DFT results

Q: What does DFT-HSE06 give for tetragonal NbW2Ta2 (#107)?
A: The min. optical phonon freq. at Γ (imag. as negative) is 63.73 cm^-1.

Q: What does PET-OMAD-S (machine-learned potential) give for monoclinic Cu8NbTaTi2 (#12) (biaxial ε_∥ = +2%, (010) plane)?
A: The min. optical phonon freq. at Γ (imag. as negative) is 72.11 cm^-1.

Task: estimate the DFT-PBEsol result for orthorhombic CuSb2 (#58).
Answer: min. optical phonon freq. at Γ (imag. as negative) 58.70 cm^-1

Task: estimate the DFT-r2SCAN result for magnetite (ferrosoferric oxide) (external pressure of 15 GPa).
Answer: min. optical phonon freq. at Γ (imag. as negative) 130.3 cm^-1

Task: estimate the Vashishta (force field) result for wurtzite indium(III) phosphide (#186) (-1.6% axial strain in the [11-20] direction).
Answer: min. optical phonon freq. at Γ (imag. as negative) 71.01 cm^-1

Q: What does DFT-r2SCAN give for rhombohedral Hg4CdMg2S7 (#160)?
A: The min. optical phonon freq. at Γ (imag. as negative) is 16.82 cm^-1.

Task: estimate the DFT-r2SCAN result for monoclinic Pb3Sr2BaS6 (#12).
Answer: min. optical phonon freq. at Γ (imag. as negative) 37.94 cm^-1, one-third of the trace of the high-frequency dielectric tensor 6.549 and directionally averaged long-wavelength refractive index 2.559

Task: estimate the r²SCAN+D3(BJ) result for rhombohedral AlScBi2O6 (#146) (+1.5% (0001) biaxial strain, out-of-plane dimension fixed).
Answer: min. optical phonon freq. at Γ (imag. as negative) 71.36 cm^-1, one-third of the trace of the high-frequency dielectric tensor 5.459, directionally averaged long-wavelength refractive index 2.336 and double refraction (n_e − n_o) -0.068

Task: estimate the DFT (LDA) result for cubic Ag3Pt (#221) (biaxial ε_∥ = +2%, (111) plane).
Answer: min. optical phonon freq. at Γ (imag. as negative) 112.0 cm^-1

Task: estimate the DFT-HSE06 result for trigonal Sn3Te2Se (#164).
Answer: min. optical phonon freq. at Γ (imag. as negative) -52.39 cm^-1

Task: estimate the DFT-r2SCAN result for tetragonal GaZr2Sb3 (#115) (under +3.6% shear between [100] and [001]).
Answer: min. optical phonon freq. at Γ (imag. as negative) 79.92 cm^-1

Q: What does r²SCAN+D3(BJ) give for 1T-platinum(IV) selenide (+0.5% axial strain in the [11-20] direction)?
A: The min. optical phonon freq. at Γ (imag. as negative) is 175.5 cm^-1.

Task: estimate the DFT-PBEsol result for tetragonal HgZnCuBS4 (#82).
Answer: min. optical phonon freq. at Γ (imag. as negative) 52.78 cm^-1

Q: What does DFT-HSE06 give for monoclinic YAcNa2S4 (#10) (external pressure of 4.5 GPa)?
A: The min. optical phonon freq. at Γ (imag. as negative) is 61.27 cm^-1.

Q: What does GFN1-xTB (tight binding) give for rock-salt InAs (Fm-3m) (-4.5% uniaxial strain along [110], other dimensions held)?
A: The min. optical phonon freq. at Γ (imag. as negative) is 197.1 cm^-1.

Task: estimate the DFT-r2SCAN result for hexagonal Ga2Co3Sr (#191) (using the SrIr3Ga2 cell parameters) (remark: doubtful).
Answer: min. optical phonon freq. at Γ (imag. as negative) 83.99 cm^-1